First-principles data

compound & symmetry & theory & remark & electron effective mass [mₑ] \\
\hline
ordered AlP0.75Sb0.25 & Cm, No. 8 & r2SCAN & doubtful & 0.33 \\
K2CuSb & Cmcm, No. 63 & PBE+U & - & 0.21 \\